Computed values

TaO2 (space group Fm-3m), (211) slab
functional: DFT-r2SCAN
surface energy: 0.59 J/m^2

Y12Fe2Ru3Pb (space group Immm), (100) surface
functional: DFT-r2SCAN
surface energy: 1.13 J/m^2

SrF2 (space group Amm2), (131) slab
functional: DFT-r2SCAN
surface energy: 0.69 J/m^2
lab value: SrF2 (fluorite, Fm-3m): surface energy 0.356 J/m² (controlled cleavage)

ThWN3 (space group Pnma), (121) slab
functional: DFT-r2SCAN
surface energy: 1.61 J/m^2

ScZr2NbFe8 (space group P3m1), (11-20) slab
functional: r²SCAN+rVV10
surface energy: 2.75 J/m^2

Cs2Ba3Bi4 (space group P2_1/c), (110) slab
functional: r²SCAN+rVV10
remark: may be polar
surface energy: 0.52 J/m^2

TiMnH (space group Pmma), (211) slab
functional: DFT-r2SCAN
surface energy: 1.83 J/m^2

CrTc2O2F7 (space group C2), (110) slab
functional: r²SCAN+U
remark: may be polar
surface energy: 1.05 J/m^2

VAsO5 (space group P1), (10-1) slab
functional: DFT-r2SCAN
remark: perhaps lowered by a distortion
surface energy: 0.34 J/m^2

FeNiAs2 (space group P21/m), (011) surface
functional: DFT-r2SCAN
surface energy: 0.86 J/m^2

LiTi2(PO4)3 (space group R-3c), (01-12) surface
functional: DFT-r2SCAN
surface energy: 0.73 J/m^2

TiMo6Mn (space group R-3m), (12-32) slab
functional: DFT-PBEsol
surface energy: 3.31 J/m^2

BaFe2S4 (space group I422), (100) surface
functional: DFT-r2SCAN
surface energy: 0.27 J/m^2

Y2CuTe4 (space group Fd-3m), (211) slab
functional: DFT-r2SCAN
remark: perhaps lowered by a distortion
surface energy: 0.40 J/m^2

RbAu (space group Pm-3m), (110) surface
functional: DFT-r2SCAN
surface energy: 0.21 J/m^2

CoIr (space group I4_1/amd), (101) slab
functional: DFT-r2SCAN
surface energy: 2.47 J/m^2